DFT results

The reaction Hf(NMe2)* + 3 Cl* → Hf vacancy + HfCl3(NMe2)(g) at a top Hf atom (originally bonded to 4 O and 3 Cl) on chlorinated m-HfO2(-111), Cl areal density 9.2 × 10¹⁴ cm⁻² (1.31 nm^2 surface supercell) was studied in r2SCAN+rVV10 (remark: not checked against measurements; includes the strain of a crowded layer; may include a rearrangement of the surface), where its desorption energy of the etching product equals 1.77 eV.
Ge at the La position in hexagonal lanthanum(III) oxide (P-3m1, no. 164) (charge -1, atom: O with 1 Ge at 1.91 Å and 3 La at 2.48 to 2.62 Å, 1.9 Å from the defect) was studied in r2SCAN meta-GGA, where its ground-state partial charge on oxygen from Bader analysis equals -1.37 e and its change in O Bader charge relative to the perfect crystal equals 0.00 e.
The reaction [C5H7O2]* + MoCp2H2 → H* + [C5H7O2]MoH(C5H5)2* (MoCp2H2 = bis(cyclopentadienyl)dihydridomolybdenum) at a full inhibitor layer of acetylacetone (enol) (bound by Hacac → C5H7O2* + ½ H2; 3.3 per nm²), less one molecule per cell, on clean (110) facet of Mo (simulation cell cross-section 1.54 nm²) was studied in optB88-vdW//r2SCAN+rVV10 (remark: not checked against measurements; from a constrained structure, not a true saddle), where its apparent activation energy relative to the separated reactants equals 4.17 eV and its ΔE‡ (from the adsorbed state) equals 5.10 eV.
Li2RhAl (F-43m) (r2SCAN structure) was studied in r2SCAN with spin–orbit coupling + Boltzmann transport with a constant mean free path (remark: not checked against measurements), where its transverse orbital magnetoresistance ratio averaged over three axes for field times mean free path of 100 T nm equals 0.62 %, its transverse orbital magnetoresistance ratio averaged over three axes for field times mean free path of 1000 T nm equals 22 %, its ordinary (orbital) longitudinal magnetoresistance averaged over three axes at a field–mean-free-path product of 100 T nm equals 0.20 % and its ordinary (orbital) longitudinal magnetoresistance averaged over three axes at a field–mean-free-path product of 1000 T nm equals 5.0 %.
SiHCl3/Si(100)-p(2×2), clean surface with buckled dimers (non-dissociative adsorption, θ = 0.85 nm⁻²) was studied in HSE06-D3//r2SCAN+rVV10 (remark: the same calculation in r2SCAN+rVV10 missed its lab check; at best metastable, as a reacted form is lower in r2SCAN+rVV10), where its adsorption energy, negative when adsorption is favourable equals -0.61 eV.
An O atom (bonded to 1 In and 2 Ga; 2.98 Å from the defect) at an O vacancy holding one H (charge +1; as H on metal; the missing O was bonded to 1 Ga and 2 Zn; nearest metals Ga at 1.8 Å, Zn at 2.1 Å, Zn at 2.8 Å, In at 3.1 Å and Ga at 3.7 Å) in amorphous InGaZnO4 with a low mass density of 4.75 g cm⁻³ was studied in r2SCAN meta-GGA (remark: not checked against measurements; a learned potential made the glass; without the cell's charged background, about 0.2 eV higher per unit of positive charge; with the core hole its sign may differ), where its initial-state O 1s core-level binding energy shift relative to the O average in the defect-free film equals 0.39 eV and its initial-state O 1s core-level binding energy shift relative to the same atom in the defect-free structure equals 0.25 eV.
Within PBEsol + Boltzmann transport with a constant mean free path, Sn3Sc5 (P6_3/mcm, no. 193) (geometry optimized at the r²SCAN level) (remark: the same calculation in r2SCAN missed its lab check) is found to have an apparent Hall density at T = 295 K based on the magnitude of the average RH of 1.01 ×10²² cm⁻³ and a μ_Hall/ℓ (T = 295 K, MFP ℓ in nm) of 1.70 cm2/V·s.
Within PBEsol on HSE06 geometries, Cu at the Zr position in monoclinic zirconium oxide (charge 0, spin 1/2, about C1 symmetry, nucleus: Zr with 7 O at 2.05 to 2.28 Å, 2.11 Å from the atom with the most spin) (remark: not checked against measurements) is found to have a ⁹¹Zr nuclear quadrupole coupling constant (NQCC) of -20.8 MHz.
Within rev-vdW-DF2//r2SCAN+rVV10, the reaction Cl* + H* → HCl(g) (recombinative desorption) at two bonded surface atoms (Al-Cl and N-H) on otherwise unpassivated AlN(10-10) surface (periodic surface cell, 1.23 nm²) (remark: r2SCAN+rVV10 missed its lab check on barriers; no saddle was found) is found to have an activation barrier of 3.25 eV.
A Cl atom (in Cl2HHfSe; bonded to Hf; one of 2 alike) of the adsorbed product of the step O-HfCl3* + H2Se → O-HfCl2(SeH)* + HCl (earlier: HfCl4 binds at O-H and loses Cl as HCl) on α-cristobalite SiO2(101) surface with 4.9 single silanol groups per nm² (θ = 0.61 nm⁻²) was studied in PBEsol ΔSCF on r2SCAN+rVV10 geometries (remark: not checked against measurements; the product may have lower forms), where its Cl 2p3/2 binding energy shift relative to Cl bonded to Hf in gas-phase HfCl4 equals -1.47 eV.
Within rev-vdW-DF2, the reaction CH3CH2OH* → CH3CH2O* + H* on Ru(0001) precovered with 1.3 PhEt per nm² (1.59 nm² cell, PhEt: ethylbenzene) (remark: not checked against measurements) is found to have a ΔrE for separately adsorbed species of -0.67 eV.
XeF2/TiN(111) (Ti-terminated, clean) (coverage 1.08 per nm², reacted: split into Xe (on Ti) and 2 × F (on Ti), 2 Xe-F bonds opened) was studied in r2SCAN+rVV10 (remark: the slab's magnetism is unchecked; the slab's magnetism is probably much exaggerated), where its summed Bader charge over the original adsorbate atoms equals -1.70 e, its adsorption-induced work function change equals -0.62 eV and its adsorbate magnetic moment, Hirshfeld spin analysis, magnitude equals 0.20 Bohr magnetons.
Within HSE06 (partly with r2SCAN force constants) + T-matrix and Boltzmann transport, Pt at the Al position in corundum (aluminium oxide) (charge state +1, free-carrier scattering neglected, defect concentration 1 × 10²⁰ cm⁻³, directionally averaged) (remark: the same calculation in r2SCAN missed its lab check on dopants that give free carriers; the defect's scattering is probably a little low) is found to have a phononic thermal conductivity kph at 200 K of 37.1 W/m-K, a phononic thermal conductivity kph at 400 K of 19.0 W/m-K and a phononic thermal conductivity kph at 600 K of 13.4 W/m-K.
The reaction PH3(g) + H* → PH2* + H2(g) (exchange with a surface group; the two bonds swap partners) at a surface Sn atom next to Ge on H-terminated Ge(001)-(2×1) (periodic surface cell, 2.56 nm²) was studied in r2SCAN+rVV10, where its transition-state interatomic distance of the P–Sn bond made in the reaction equals 2.90 Å, its transition-state interatomic distance of the H–H bond made in the reaction equals 0.98 Å, its TS bond length of the P–H bond that is cleaved equals 1.69 Å, its TS bond length of the Sn–H bond that is cleaved equals 2.05 Å and its lower bound on the size of the imaginary frequency along the reaction coordinate at the TS equals 1023 cm-1.
A Ga atom (neighbours O at 1.85, 1.86 and 1.90 Å; nearest metal Ga at 3.03 Å; 2.02 Å from the defect) with the most spin in its sphere at an O vacancy holding two H (charge +1; as H2; the missing O was bonded to 2 In, 1 Ga and 1 Zn; nearest metals Ga at 2.0 Å, Zn at 2.6 Å, In at 2.8 Å, In at 3.1 Å and In at 3.6 Å) in non-crystalline In–Ga–Zn oxide with [In]:[Ga]:[Zn] = 3:2:1 was studied in r2SCAN meta-GGA (remark: a learned potential made the glass; it may ionize in a larger cell; this form is never the stable one in HSE06), where its spin-up minus spin-down s-electron count in the atomic PAW sphere equals 0.139 electrons, its p-projected spin density integrated over the atomic PAW sphere equals 0.119 electrons and its atomic d spin population ρd within the PAW radius equals 0.006 electrons.
Within TASK on r2SCAN geometries, heavily doped InP (F-43m) with 3.12% substitution of P by Si ([Si] = 6.1×10²⁰ cm⁻³) (periodic doping, neutral charge state, lattice vectors held at pristine r2SCAN+rVV10 values, SOC off) (remark: not checked against measurements) is found to have a ΔEV on doping (host-core aligned) of 0.155 eV, a fraction of spectral weight preserved at the valence band edge of 89 %, a Si character at the top of the valence band of 5.9 %, a CBM shift upon doping, with host-core alignment of 0.082 eV, a conduction-band-edge spectral weight after doping of 96 % and a Si-projected weight of the conduction-band edge of 0.7 %.
Within PBEsol (partly with r2SCAN force constants) + T-matrix and Boltzmann transport, interstitial W in zinc-blende GaAs (F-43m) (neutral, 1e20 defects/cm³) (remark: the same calculation in r2SCAN missed its lab check; from a small supercell, whose images affect the defect strongly; the force constants are rough) is found to have a mean phonon-defect scattering rate τ⁻¹ at 0.5 THz from the force-constant perturbation VK alone of 0.088 ns⁻¹, a mean phonon-defect scattering rate τ⁻¹ at 1 THz from the force-constant perturbation VK alone of 2.9 ns⁻¹, a mean phonon-defect scattering rate τ⁻¹ at 1.5 THz from the force-constant perturbation VK alone of 210 ns⁻¹, a mean phonon-defect scattering rate τ⁻¹ at 2 THz from the force-constant perturbation VK alone of 110 ns⁻¹, a mean phonon-defect scattering rate τ⁻¹ at 3 THz from the force-constant perturbation VK alone of 89 ns⁻¹ and a mean phonon-defect scattering rate τ⁻¹ at 4 THz from the force-constant perturbation VK alone of 140 ns⁻¹.
A Hf atom (in Cl2Hf; bonded to 2 Cl, and to 3 N of the surface) of reacted HfCl4 (split into Cl2Hf (on N and Si) and 2 × Cl (on Si)) on clean (10-10) surface of β-Si3N4 (θ = 0.76 nm⁻²) was studied in r2SCAN ΔSCF on r2SCAN+rVV10 geometries (remark: not checked against measurements; other products may be lower; less sure, as electrons probably drifted into a level that the hole pulls down; less sure for a transition metal in a compound), where its Hf 4f7/2 core-level shift with respect to Hf bound to 4 Cl atoms in gaseous HfCl4 equals -1.35 eV and its Hf 4f7/2 final-state shift (screening part only) vs. Hf bonded to 4 Cl in HfCl4(g) equals -1.55 eV.
Within ωB97M-V/SMD//B3LYP-D4, the aqueous cleavage of the Si-N bond of Si(NH2)3-N(SiH3)2 (a cluster model of silicon nitride) by water (helped by NH4⁺) (associative pathway, 3 additional explicit waters, etchant concentration 1 mol/L) (remark: this method missed its lab check) is found to have a relative free energy ΔG of the adduct INT3 at 25 °C with the separated reactants as reference of 11.5 kJ/mol, a Gibbs free energy change at 25 °C from the separated reactants to transition state 4 (in which 2 H transfers occur) of 25.9 kJ/mol, a G(INT4, adduct) − G(separated reactants) at 25 °C of -51.6 kJ/mol, a ΔG for forming the fifth intermediate, an adduct, from the separate reactants at 25 °C of 27.3 kJ/mol, a Gibbs energy of the sixth transition state relative to the separated reactants (H transfer, 25 °C) of 29.6 kJ/mol and a ΔG(INT6) vs. separated reactants (adduct, 25 °C) of 16.0 kJ/mol.
nonpolar orthorhombic Pbcn HfO2 co-doped with 6.25 cat.% Y and 6.25 cat.% Sc and charge-compensated by vacancies on 3.12% of the oxygen sites (unstressed, disorder represented by a single Hf28Y2Sc2O62 quasirandom cell) was studied in DFT (PBEsol) (remark: not checked against measurements), where its energy relative to the polar o-phase (Pca2_1) equals 94.7 meV per formula unit.
Within harmonic transition-state theory on r2SCAN+rVV10//rev-vdW-DF2, the reaction CH3CH(CH3)NC(CH3)NC(CH3)CH3* + O* → CH3CH(CH3)NC(CH3)NC(CH2)CH3* + OH* on the Cu(111) surface (remark: the same calculation in rev-vdW-DF2 missed its lab check on barriers) is found to have a base-10 logarithm of the per-site forward rate constant in s⁻¹ at 200 °C and unit coverages of 11.8, a base-10 logarithm of the per-site forward rate constant in s⁻¹ at 300 °C and unit coverages of 12.0, a base-10 logarithm of the per-site forward rate constant in s⁻¹ at 400 °C and unit coverages of 12.2 and a 300 °C reverse rate constant per site at unit coverages, log10(k/s⁻¹) of 4.1.
The reaction Mo(NMe2)4 → C8H23MoN4* + H* (by C-H scission; Mo(NMe2)4 = tetrakis(dimethylamido)molybdenum) at a full inhibitor layer of butanethiol (bound by BuSH → C4H9* + S* + ½ H2; 2.7 per nm²), less one molecule per cell, on clean (110) facet of W (in-plane cell area 1.48 nm², pressure of the gas 10 Pa) was studied in transition-state theory on rev-vdW-DF2//r2SCAN+rVV10 (remark: not checked against measurements; an unconfirmed saddle; assumes that the H is carried off; its electronic state is in doubt; with estimated vibrations), where its log10 of the site-normalised net rate (s⁻¹) at 150 °C, parallel reactions not considered equals -0.8, its log10 of the site-normalised net rate (s⁻¹) at 250 °C, parallel reactions not considered equals -1.8 and its log10 of the site-normalised net rate (s⁻¹) at 350 °C, parallel reactions not considered equals -2.5.
the gas-phase ion-pair formation e⁻ + 1-C4F8 → CF2CFCF2⁺ + CF3⁻ + e⁻ (parent molecule: octafluoro-1-butene) was studied in B2GP-PLYP-D3(BJ)//ωB97X-D3(BJ) (remark: not checked against measurements), where its thermochemical threshold at 0 K equals 9.72 eV.
The reaction Si-O + H2O → Si-OH + H-O of one molecule with one Si-O bond in amorphous Hf2Si2O5N2 (at one 1.59 Å bond picked as typical, with the attacked Si bonded to 3 O and 1 N, and the leaving O to 2 Si at an angle of 171° to the bond, with the molecule beside it, before it reacts) was studied in r2SCAN+rVV10 (remark: a learned potential made the glass; other bonds change too), where its net Bader charge of the silicon atom under attack equals 3.22 e, its Bader effective charge of the departing O atom equals -1.65 e, its Bader charge on the O atom of the molecule equals -1.34 e and its net Bader charge on the transferring H equals 0.67 e.